Crystal, Case, Method, Remark, Initial-state Zn 1s binding energy relative to the average for zinc in the defect-free film [eV], Initial-state Zn 1s core-level shift (CLS) from the same atom's binding energy in the pristine structure [eV]
low-density a-InGaZnO4 (ρ = 4.75 g/cm³), "Zn atom (bonded to 4 O; 3.06 Å from the defect) at an O vacancy holding one H (charge -1; as H on metal; the missing O was bonded to 1 In, 1 Ga and 1 Zn; nearest metals In at 2.0 Å, Zn at 2.0 Å, Ga at 2.0 Å, Ga at 3.0 Å and Zn at 3.7 Å)", DFT (r2SCAN), "not checked against measurements; a learned potential made the glass; it may ionize in a larger cell; metals trap two of the electrons, and in HSE06 such forms are almost never as stable as charge +1; without the cell's charged background, about 0.2 eV higher per unit of positive charge; with the core hole its sign may differ", 0.06, 0.00